{"compound": "titanium disilicide", "space_group": "No. 63", "system": "B hopping between interstitial positions, on the way B takes a site of Si and pushes that atom out, at the highest saddle for diffusion along [001], B next to 2 Ti and 4 Si", "method": "r2SCAN", "shortest B-Ti distance [Å]": 1.99, "shortest B-Si distance [Å]": 2.11, "distance of B from the nearest ideal Ti site [Å]": 1.66, "length of B's hop [Å]": 1.15}